DFT results

(0001)-oriented Mn3Ir surface (space group P63/mmc) by RPBE => adsorption energy of H by RPBE -0.50 eV, adsorption energy of S by RPBE -1.901 eV, adsorption energy of H less that of S by RPBE 1.40 eV
Cd4Te6O13Cl6 (space group P-1), hydrogen in an interstitial position by the study of a defect in DD-RSH-CAM (with r²SCAN+rVV10's lattice and size correction) => defect's acceptor level by DD-RSH-CAM, above the valence-band top 3.88 eV, defect's deepest level by DD-RSH-CAM, from the nearer band edge 1.95 eV, interstitial hydrogen's donor level below the conduction-band bottom, by DD-RSH-CAM 1.95 eV, formation energy of interstitial H⁺ at the valence-band top, from H2 gas, by DD-RSH-CAM -2.56 eV